Simulation summary

1. PbCaZrSnO$_{6}$ in #216: PBEsol (remark: doubtful) harmonic mean of the directional hole effective masses 1.458 m₀
2. WCrO$_{4}$ in #65, +1% uniaxial strain along [001]: PBE mean density of states in a window of roughly ±0.4 eV centred on E$_{F}$ 0.202 states/eV per atom, maximum local spin moment 2.697 μB, strain energy per atom 0.701 meV atom⁻¹, axial stress under uniaxial loading (tensile positive) 1.977 GPa
3. MnCoB$_{8}$ in #10, +1.5% biaxial strain in the (001) plane: PBE mean density of states in a window of roughly ±0.2 eV centred on E$_{F}$ 0.346 states/eV per atom, DOS spin polarization near E$_{F}$ 0.45 %, maximum local spin moment 0.601 μB, strain energy per atom 4.666 meV atom⁻¹, ⟨σ$_{∥}$⟩ (tension positive) 6.949 GPa
4. W$_{2}$MoO$_{9}$ in #65, +2.4% biaxial strain in the (001) plane: HSE06@PBE calculated band gap 1.80 eV
5. CrFeBr$_{6}$, 2D slab: r2SCAN calculated band gap 1.20 eV
6. B$_{3}$N$_{2}$P in #44: PBE (remark: doubtful) harmonic mean of the directional hole effective masses 0.361 m₀
7. SrZn$_{2}$Ge$_{2}$ in #139, +1% biaxial strain in the (001) plane: PBE mean density of states in a window of roughly ±0.2 eV centred on E$_{F}$ 0.234 states/eV per atom, strain energy per atom 1.156 meV atom⁻¹, ⟨σ$_{∥}$⟩ (tension positive) 0.875 GPa
8. RuVO$_{4}$ in #65, +1% biaxial strain in the (001) plane: PBEsol volume per atom 10.0 Å³ per atom
9. Cu$_{2}$AlSb in #31, +1.5% uniaxial strain along [001]: PBE lattice parameter along the a axis 4.082 Å, lattice constant b 6.512 Å, c 5.115 Å, crystallographic density D$_{x}$ 6.739 g/cm^3, mean distance to the closest neighbouring atom 2.570 Å, shortest Al–neighbor distance in the first coordination shell 2.523 Å
10. ordered Sn$_{0.4}$Ge$_{0.6}$ in #166, +0.8% biaxial strain in the (0001) plane: GFN1-xTB (tight binding) strain energy per atom 1.081 meV atom⁻¹, ⟨σ$_{∥}$⟩ (tension positive) 0.848 GPa
11. Mg6S2Se3Te in P3m1: LDA m$_{e}$* 0.21 m₀
12. GeSb$_{2}$S$_{4}$ in #166: LAK calculated band gap 0.00 eV